DFT results

wurtzite aluminum nitride, Zr-for-Al substitution complexed with a Zr-for-Al substitution, charge +1, spin 1/2, about Cs symmetry, nucleus: Al with 4 N at 1.85 to 1.90 Å, 3.25 Å from the atom with the most spin
functional: DD-PBE0 on HSE06 geometries
quadrupole coupling constant C$_{Q}$(²⁷Al): -3.63 MHz
spin density integrated over the atom's Voronoi cell: 0.006 electrons